[DFT (PBEsol)] LaBiO2Br2 in P4mm, No. 99: mean atomic volume = 21 Å3/atom